Simulation summary

rev-vdW-DF2 run on α-cristobalite SiO2(101) with 4.9 single silanols per nm², band of the C-C stretch of CH bonded to two C and Ru (mixed with the bend of CH bonded to two C and Ru; the higher in wavenumber of 2 such; 2 modes per cell) at the reacting site after the step O-H* + RuCp2 → O-Ru(C5H5)* + CpH, 1.6 nm² cell (remark: not checked against measurements; the product may have lower forms) finished: infrared intensity per cell for polarization perpendicular to the surface = 0.7 km/mol